Task: estimate the HSE06 hybrid DFT result for BeZnCd2SeTe3 (Cm).
Answer: shear modulus (VRH average) 20.67 GPa, VRH-averaged elastic modulus E 54.15 GPa, mixing enthalpy with respect to Cm BeZn3SeTe3 and Cm BeCd3SeTe3 6.542 meV/atom, Poisson's ratio (Voigt–Reuss–Hill average) 0.310, polycrystalline longitudinal sound velocity 3.690 km s⁻¹ and aggregate shear-wave velocity VS 1.937 km s⁻¹